First-principles data

an extra Rh atom in hydrogenated amorphous silicon carbonitride (SiCN:H) with 21% H (Fermi level at mid-gap) was studied in DD-PBE0 on r²SCAN geometries (remark: not checked against measurements; the glass is a bond-switching model; no lower charge was tried; the guest binds to a flaw of the glass in some cells), where its minimum-energy charge state q equals -1 e.
Within r2SCAN, an O atom (bonded to 1 Ga and 3 Zn; 3.85 Å from the defect) at interstitial H (charge +1; as a hydroxyl; nearest metals Zn at 2.5 Å, Zn at 2.5 Å, Zn at 2.6 Å, Zn at 2.8 Å and Zn at 2.9 Å) in amorphous Ga-Zn oxide (Ga:Zn = 1:5) (remark: not checked against measurements; a learned potential made the glass; includes a lasting rearrangement of the glass; without the cell's charged background, about 0.2 eV higher per unit of positive charge; with the core hole its sign may differ) is found to have an initial-state O 1s core-level binding energy shift relative to the O average in the defect-free film of -0.10 eV and an initial-state oxygen 1s core-electron binding energy minus that of the same atom without the defect of -0.01 eV.
Within rev-vdW-DF2//r²SCAN+rVV10, the reaction PH3(g) + Cl* → PH2* + HCl(g) (exchange with a surface group; the two bonds swap partners) at a surface Ge atom on Cl/Ge(111) (surface supercell of 1.25 nm²) (remark: not checked against measurements; a higher saddle may lie on the way; the saddle covers only a later part of the step; the saddle covers only part of the step) is found to have a reverse barrier from the adsorbed products of 1.25 eV.
An O atom (bonded to 3 Ga at 1.86 to 1.90 Å) (the higher in coupling of 2 such) in amorphous gallium-zinc oxide (1:1 Ga:Zn) (defect-free, melt-quenched sample 3) was studied in r²SCAN with semicore states (remark: such values missed their lab check; a learned potential made the glass), where its ¹⁷O QCC (C_Q) equals 6.33 MHz.
Within collision-limit rate theory on PBE0-D3(BJ)//ωB97X-D3(BJ), the gas-phase ligand exchange BH(CH3)2 + AlH3 → BH2CH3 + AlH2(CH3) (remark: not checked against measurements; no saddle was found, and the real rate may be far lower; the pair may be trapped as a complex) is found to have a log10 of an upper limit on the rate constant (cm³ molecule⁻¹ s⁻¹) at 100 °C in the high-pressure limit of -10.0, a log10 of an upper limit on the rate constant (cm³ molecule⁻¹ s⁻¹) at 200 °C in the high-pressure limit of -9.7, a log10 of an upper limit on the rate constant (cm³ molecule⁻¹ s⁻¹) at 300 °C in the high-pressure limit of -9.5 and a log10 of an upper limit on the rate constant (cm³ molecule⁻¹ s⁻¹) at 400 °C in the high-pressure limit of -9.4.
An ordered monolayer of the sulfonic acid C4H10O3S (R-SO3H → RSO3* + H*, R = butyl, H* on a surface anion) on bare α-Al2O3(1-102) (4.11 molecules per nm², 1 per cell) was studied in optB88-vdW on rev-vdW-DF2 geometries (remark: not checked against measurements), where its per-molecule reaction energy ΔEr (from the uncoated surface and gaseous reactant, ΔEr < 0 favorable) equals -3.94 eV.
An O atom (bonded to 3 In; to 4 In without the defect; 1.56 Å from the defect) at interstitial H (charge -1; as a hydroxyl; nearest metals In at 2.5 Å, In at 2.5 Å, In at 2.6 Å, In at 2.8 Å and In at 3.2 Å) in amorphous In-Ga oxide (In:Ga = 3:1) was studied in HSE06 on r²SCAN geometries (remark: such values missed their lab check; a learned potential made the glass; metals trap two of the electrons, and in HSE06 such forms are almost never as stable as charge +1; includes a lasting rearrangement of the glass; the sign means little, as η is near 1), where its ¹⁷O QCC (C_Q) equals -2.16 MHz.
Within RPBE, migration of the In_{Pt}–Va_{Pt} pair in face-centered cubic Pt (path: the lowest for long-range travel) (remark: the same calculation in PBEsol missed its lab check) is found to have a pressure derivative of the migration barrier, dE_m/dP of 2.8 Å³, a dE_m/dε for in-plane biaxial strain, (111) plane (ε > 0 in tension, min. over orientations) of -59 meV/%, a rate of change of the diffusion barrier with equibiaxial tensile strain in the (111) plane, highest value over orientations of -1 meV/%, a lower limit over orientations of the slope of hopping barrier versus tensile strain, uniaxial loading along [100] of -87 meV/% and a max. dE_m/dε over orientations (uniaxial stress ∥ [100], tensile ε > 0) of 45 meV/%.